Computed values

At the scalar-relativistic r2SCAN level, the isolated neutral Cl–Ar diatomic system (lowest state identified, spin-unrestricted SCF) shows a S² expectation value at an internuclear distance of 2.8 Å of 0.76 and a S² expectation value at an internuclear distance of 3 Å of 0.76.
At the r2SCAN-D4/SMD//B3LYP-D4 level, the aqueous cleavage of the Ge-Cl bond of Ge(OH)3-Cl by HF with H3O⁺ (3 further explicit waters, etchant at 1 mol/L, its parts already together, associative path) (remark: this method missed its lab check) shows an effective activation Gibbs energy at 25 °C (maximum rise above the lowest preceding minimum, reactants included) of 42.3 kJ/mol and a log₁₀(k_TST/s⁻¹) per bond (25 °C, [preassociated etchant] = 1 M) of 5.4.